DFT results

Q: What does BEEF-vdW on rescaled rev-vdW-DF2 geometries give for H absorbed interstitially just under the (100) surface of Cu (most favorable subsurface site in the 2.15–4.3 Å depth range for the most weakly adsorbed atom at a coverage of 15.4 H atoms per nm² (9 per supercell), the rest left on the surface) (remark: the same calculation in rev-vdW-DF2 missed its lab check on pure metals; metastable, as a structure with another adatom moved lies lower)?
A: The E_rel with respect to H_ads is 0.27 eV.

Task: estimate the rev-vdW-DF2 result for subsurface interstitial H under the Mo/Si-terminated tetragonal MoSi₂(110) surface (most favorable subsurface site in the 2.15–4.3 Å depth range for the most weakly adsorbed atom at a coverage of 9.3 H atoms per nm² (5 per supercell), the rest left on the surface) (remark: this method missed its lab check on pure metals; reference state: metastable, as a structure with two adatoms bonded lies lower).
Answer: E_rel with respect to H_ads 1.23 eV